DFT results

| crystal | case | theory | remark | result |
|---|---|---|---|---|
| interfacial O vacancy in the SiO₂/Si(001) model 3 | distance to interface 1 = 0.4 Å, in a-SiO₂, Si coordination number 2 | HSE06 | one site in one model; a metastable level; this method missed its lab check; includes rebonding | charge transition level above the Si VBM for +2 → +1, at the fixed geometry of the initial charge state 0.48 eV; Franck-Condon relaxation energy in charge state +1 after the vertical transition from +2 0.21 eV; mass-weighted structural difference between the equilibrium geometries in charge states +2 and +1 10.9 amu^½ Å |
| V_Si near the Si₃N₄/Si(001) interface | 1.2 Å into the Si from interface 1, at a site bonded to 2 N + 2 Si | HSE06 | one site in one model; the defect moves or rebonds away from this site; includes a wider rearrangement of the stack; its rebonding leaves an atom further out short of a bond; this method missed its lab check | charge transition level above the Si VBM for 0 → -1, at the fixed geometry of the initial charge state 1.39 eV; Franck-Condon relaxation energy in charge state -1 after the vertical transition from 0 0.39 eV; charge transition level above the Si VBM for -1 → 0, at the fixed geometry of the initial charge state 0.38 eV; Franck-Condon relaxation energy in charge state 0 after the vertical transition from -1 0.62 eV; mass-weighted structural difference between the equilibrium geometries in charge states 0 and -1 2.8 amu^½ Å |